First-principles data

Task: estimate the rev-vdW-DF2 result for gaseous GaC4H12NO, the monomer of Ga2(C2H6NO)2(Me)4 (C2H6NO has SMILES CN(C)[O-]) (from the crystal with space group P21/c, 2 formula units per primitive cell).
Answer: dipole moment 2.33 D

Task: estimate the optB88-vdW//r2SCAN+rVV10 result for bis(cyclopentadienyl)dimethylhafnium adsorbed on a full inhibitor layer of bis(dimethylamino)dimethylsilane (bound by SiMe2(NMe2)2 + H* → SiC4H12N* + C2H7N; 1.7 per nm²), less one molecule per cell, on amorphous HfO2 with 6.7 OH per nm² (1.19 nm² cell) (remark: not checked against measurements; one patch of a glass that a learned potential made).
Answer: non-dissociative adsorption energy (negative if bound) -1.36 eV

Task: estimate the DLPNO-CCSD(T)/CBS//B3LYP-D4 plus ωB97M-V/SMD solvation result for the aqueous cleavage of the Si-C bond of Si(OH)3-CH2OH (a cluster model of a low-k film, as made or after a plasma) by OH⁻ (with 3 extra explicit water molecules and 1 M etchant, via an associative route) (remark: this method missed its lab check; the change with temperature is unreliable).
Answer: log10 of the Eyring rate constant per bond (s⁻¹) at 80 °C and 1 M etchant -4.4

Q: What does HSE06-D3(BJ)//r2SCAN+rVV10 give for the reaction NH2* + H* → NH3(g) (recombinative desorption) at two neighbouring top atoms (Al-NH2 and Al-H) on otherwise H-covered AlN(0001) (H on three top atoms in four, 1.00 nm² cell) (remark: r2SCAN+rVV10 missed its lab check on barriers; the path was followed in a higher electronic state; the surface rearranged as it relaxed)?
A: The activation energy is 2.62 eV, the ΔE‡_rev (adsorbed products → TS) is 0.75 eV and the overall energy barrier including desorption (largest rise from any state to a subsequent one) is 4.27 eV.

Task: estimate the LAK with a full core hole on r2SCAN geometries result for an O atom (neighbours Ga at 1.83 Å (which has 4 O), In at 2.13 Å (5 O), In at 2.13 Å (5 O)) in low-density a-InGaZnO4 (ρ = 5.53 g/cm³) (melt-quench model no. 4, without defects, 1 eV smearing, energy calibration from the experimental ZnO peak position) (remark: such values missed their lab check; a learned potential made the glass).
Answer: O K-edge absorption threshold (taken at a cross-section of 0.25 Mb) 531.64 eV, center of mass of the O K-edge XAS spectrum between 528 and 548 eV 538.48 eV, location of the 1st of 3 maxima in the O K-edge absorption cross-section 533.0 eV, O K-edge absorption peak energy (2nd of 3 peaks) 538.0 eV and photon energy at the 3rd of 3 O K-edge absorption maxima 545.1 eV

Q: What does r2SCAN+rVV10 give for a lone Co ad-atom on Ru(0001) (remark: this method missed its lab check on metal adatoms)?
A: The energy of adsorption from the free atom (negative for stable adsorption) is -4.026 eV.

Task: estimate the ωB97M(2)//PBE0-D3(BJ) result for the gas-phase reaction AlH2(dmap) → AlH(CH3N(CH2)CH2CH(CH3)O) + H2 (dmap: 1-dimethylamino-2-propoxide) (remark: the same calculation in ωB97M-V missed its lab check).
Answer: enthalpy change for the reaction at 298 K 120.7 kJ/mol

Task: estimate the ωB97M-V//r2SCAN+rVV10 result for HF on Si(100)-(2×1) bearing an OH–H pair on every dimer in the same-side (non-alternating) arrangement along the row (associative (non-dissociative) adsorption at 0.85 nm⁻²) (remark: not checked against measurements).
Answer: binding energy to the surface (negative if bound) -0.66 eV

Q: What does ωB97M-V//r2SCAN+rVV10 give for the reaction O-H* + (O)2AlMe* → (O)3Al* + CH4 (later ligand exchange; following O-H* + AlMe3 → O-AlMe2* + CH4 and then O-H* + O-AlMe2* → (O)2AlMe* + CH4; the grafted Al is bonded to two O and one OH of the surface) on amorphous SiO2 with 4.1 OH per nm² (1.45 nm² cell) (remark: r2SCAN+rVV10 missed its lab check on barriers; one patch of a glass that a learned potential made)?
A: The activation energy is 1.16 eV.

Task: estimate the DD-RSH-CAM result for interstitial phosphorus (P_i) in ζ-Nb2O5 (remark: a lower state may be missing; an unsure finite-size correction; this method missed its lab check on levels).
Answer: emission FWHM at 300 K for hole capture in charge state +4 0.78 eV

Q: What does optB88-vdW//rev-vdW-DF2 give for decomposition of surface-bound CH to atomic C and H on the silicon-terminated (10-12) facet of TaSi2 (remark: the same calculation in rev-vdW-DF2 missed its lab check; the surface itself rearranges)?
A: The activation energy from the adsorbed reactant is 1.49 eV.

Task: estimate the PBEsol result for LiMgPdSn [F-43m] (relaxed using the r2SCAN functional).
Answer: ballistic-limit conductance per cross-sectional area, current crossing the (001) plane 0.618 ×10¹⁵ S/m², ballistic-limit conductance per cross-sectional area, current crossing the (110) plane 0.617 ×10¹⁵ S/m² and ballistic-limit conductance per cross-sectional area, current crossing the (111) plane 0.642 ×10¹⁵ S/m²

Task: estimate the scalar-relativistic PBE0 result for a two-atom system of uncharged Al and Rb in free space (lowest-energy electronic solution found, vs. two non-interacting atoms) (remark: not checked against measurements).
Answer: energy relative to the separated atoms at R = 0.5 Å 1006.4 eV, energy relative to the separated atoms at R = 0.6 Å 574.7 eV, energy relative to the separated atoms at R = 0.7 Å 342.6 eV, energy relative to the separated atoms at R = 0.8 Å 219.5 eV, energy relative to the separated atoms at R = 0.9 Å 149.3 eV and energy relative to the separated atoms at R = 1 Å 104.6 eV

Q: What does r2SCAN-D4//ωB97X-D3(BJ) give for the gas-phase dissociative electron attachment e⁻ + Mo(iPrCp)2 → Mo(iPrCp)⁻ + iPrCp (remark: not checked against measurements)?
A: The thermochemical threshold at 0 K is 4.14 eV.

Q: What does PBEsol on HSE06 geometries give for fluorine incorporated on the carbon sublattice (FC) in zinc-blende SiC (3C polytype, charge +2, spin 1/2, about C3v symmetry, nucleus: Si with 1 F at 1.82 Å and 3 C at 1.83 Å, 3.54 Å from the atom with the most spin) (remark: probably depends on the cell's size)?
A: The Voronoi spin population of the atom is 0.033 electrons.

Q: What does PBEsol give for a (111) superlattice composed of the perovskites SrTiO3 and SrZrO3 (alternating slabs of 3 and 1 cation planes, no applied stress, P-1, pseudocubic basis (a ≤ b ≤ c)) (remark: the same calculation in PBEsol on the r2SCAN+rVV10 structure missed its lab check)?
A: The optical dielectric constant along the a axis is 5.82, the ion-clamped dielectric constant along b is 5.78 and the high-frequency dielectric constant along c is 5.82.

Q: What does ωB97M-V//ωB97X-D3(BJ) give for the gas-phase dissociation Ir(Me-amd)(C2H4)2 → Ir(Me-amd)(C2H4) + C2H4 (Me-amd: N,N'-dimethylacetamidinato) (remark: not checked against measurements)?
A: The ΔE_diss(0 K) is 2.05 eV.

Task: estimate the LDA on r2SCAN+rVV10 geometries result for a Pca2_1 Hf0.5Zr0.5O2 (011) slab in vacuum (8 cation layers) (c-axis polarization, Hf and Zr occupying alternate planes, 1×2 lateral cell, adsorbed F⁻ on the positive face and F on O sites on the negative face, each at a coverage of 3 per 75 Å²) (remark: not checked against measurements).
Answer: ΔE_bulk of the parent phase relative to the m-phase (P21/c) 43.3 meV per cation and difference in vacuum energy level, positively poled face minus negatively poled face -0.03 eV

Task: estimate the LDA result for P21/c ZrO2 with 6.25% of the cations replaced by Sc, charge-balanced by O vacancies at 1.56% site concentration (in-plane lattice fixed to the polar phase's (001) plane at -2% biaxial strain, most stable orientation of this phase, one Zr30Sc2O63 special quasirandom structure) (remark: not checked against measurements).
Answer: energy referenced to the polar Pca21 film -25.6 meV per formula unit

Q: What does r2SCAN give for an O atom (bonded to 1 In and 2 Ga; 2.91 Å from the defect) at an O vacancy holding two H (charge +2; as one H on metal and a hydroxyl; the missing O was bonded to 4 Ga; nearest metals Ga at 1.8 Å, Ga at 2.0 Å, Ga at 2.2 Å, Ga at 2.2 Å and Ga at 3.3 Å) in In-Ga-O in the amorphous phase (In:Ga at. ratio 1:2) (remark: not checked against measurements; a learned potential made the glass; without the cell's charged background, about 0.2 eV higher per unit of positive charge; with the core hole its sign may differ)?
A: The O 1s binding energy shift in the initial-state approximation, relative to the O mean in the pristine film is -0.32 eV and the initial-state O 1s core-level binding energy shift relative to the same atom in the defect-free structure is -0.14 eV.

Q: What does scalar-relativistic r2SCAN give for a two-atom system of uncharged N and Ag in free space (stationary N atom bombarded by Ag at the stated lab energy, classical treatment, repulsive wall only, lowest state found) (remark: not checked against measurements)?
A: The stopping cross section due to elastic nuclear collisions at 870 eV is 460 eV Å², the stopping cross section due to elastic nuclear collisions at 2610 eV is 821 eV Å², the stopping cross section due to elastic nuclear collisions at 8701 eV is 1390 eV Å² and the stopping cross section due to elastic nuclear collisions at 26103 eV is 1860 eV Å².

Q: What does r2SCAN give for an O atom (bonded to 2 Ga and 1 Zn; 2.90 Å from the defect) at an O vacancy holding one H (charge -1; as H on metal; the missing O was bonded to 3 Ga; nearest metals Ga at 1.8 Å, Ga at 2.4 Å, Ga at 2.5 Å, Ga at 2.6 Å and Zn at 3.0 Å) in Ga-Zn-O in the amorphous phase (Ga:Zn at. ratio 2:1) (remark: such values missed their lab check; a learned potential made the glass; metals trap two of the electrons, and in HSE06 such forms are almost never as stable as charge +1)?
A: The ¹⁷O quadrupole coupling C_Q (eQV_zz/h) is -5.09 MHz and the asymmetry parameter of the nuclear quadrupole interaction is 0.35.

Q: What does DD-RSH-CAM give for interstitial ruthenium (Ru_i) in In3AlAs4 [P-43m] (atomically ordered alloy) (remark: a lower state may be missing; a charge may not be stable; this method missed its lab check)?
A: The highest stable charge q is 2 e.

Task: estimate the r2SCAN-D4//ωB97X-D3(BJ) result for the gas-phase ion-pair formation e⁻ + SnH2(tBu) → SnH2⁻ + tBu⁺ + e⁻ (remark: not checked against measurements).
Answer: thermochemical threshold at 0 K 6.68 eV